When intermetallic Ta2WMn (space group Pmma) is calculated with r2SCAN, the heat of formation is -0.06 eV/atom.